Computed values

HSE06 hybrid DFT gives As_i in ordered Mg0.75Cd0.25Te (P-43m) (alloy with an ordered atomic arrangement) a shortest As–Cd separation, defect charge +1 of 2.57 Å and a shortest As–Cd separation, defect charge -1 of 2.56 Å.